Cu2Sb-type AlMnGe (P4/nmm), gold incorporated on the germanium sublattice, 1 out of 8 by hybrid DFT (HSE06) -> electronic density of states near the Fermi level (within about 0.4 eV) 0.329 states/eV per atom, spin polarisation near the Fermi level -32.93 %, total spin magnetic moment of the cell 25.9 Bohr magnetons, largest atomic spin magnetic moment 3.510 Bohr magnetons
infinite-layer SrCuO2 (P4/mmm), Ca substituting for Sr, 1 in 8 by r2SCAN+SOC -> energy of substitution -0.16 eV
Cd2Sr3P4(010) surface (C2/m), slab thickness = 4.3 Å by DFT (PBEsol) -> conduction band minimum below the vacuum level 2.67 eV
Ga4Al3InAs6Sb2 (Cm) by hybrid DFT (HSE06) -> average electron effective mass 0.09 m_0